In2AsPO8 (C2, No. 5) was studied in PBE, where its electron effective mass m* equals 0.46 mₑ.

SnGeSSe3 (P3m1, No. 156) (biaxial ε_∥ = -0.8%, (0001) plane) was studied in PBE+D3(BJ), where its total energy per atom referenced to zero strain equals 1.330 meV/atom and its mean in-plane stress (negative in compression) equals -1.126 GPa.